DFT-r2SCAN gives Ti2Pt2GeSi (space group R3m) (-2.25% uniaxial strain along [0001]) a mean transverse strain ε_trans of 0.625 %.